Calculated properties

1. bare monoclinic HfO2(-111), reaction SiH2(NEt2)2 → SiH2(NEt2)* + NEt2* (dissociative adsorption), 1.31 nm² cell: r2SCAN+rVV10 d(Si–O) at the TS (bond formed) 1.65 Å, d(N–Hf) at the TS (bond formed) 2.14 Å, d(Si–N) at the TS (bond cleaved) 2.71 Å, minimum possible magnitude of the imaginary frequency at the saddle point 50 cm-1
2. amorphous SiO2 with 4.1 OH per nm², etch step (*O)Si(OH)3 + H2O(g) + H2O(g) → *OH + H2O(g) + Si(OH)4(g) (H2O breaking the last Si-O back bond, with a second H2O as the proton's relay; once the site has reacted with 2 H2O), at the Si that starts bonded to O at 1.62, O at 1.63, O at 1.63 and O at 1.63 Å, whose 1.63 Å bond breaks, 1.45 nm² cell: r2SCAN+rVV10 (remark: one patch of a glass that a learned potential made; one site of one small amorphous model; the saddle may be that of another motion; the surface is metastable, as it has a lower form) Si-O distance at the transition state (a bond that the reaction forms) 1.72 Å, O-H distance at the TS (shorter of the two bonds formed) 0.98 Å, O···H distance in the TS, longer of the two bonds that form 1.05 Å, O-H distance at the TS (shorter of the two bonds cleaved) 1.47 Å, O-H distance at the TS (longer of the two bonds cleaved) 1.98 Å, scissile Si–O bond length in the transition structure 1.92 Å